rutile titanium dioxide, Ir replacing Ti, charge +3, spin 1, about D2h symmetry, nucleus: Ti with 6 O at 1.91 to 2.09 Å, 3.65 Å from the atom with the most spin, mean of 4 alike by hybrid DFT (HSE06) (remark: hardly checked against measurements for such a metal; the ground state is unsure) => ⁴⁷Ti isotropic hyperfine coupling constant -0.69 MHz, A_dip(⁴⁷Ti) (A∥ = A_iso + 2A_dip) -0.17 MHz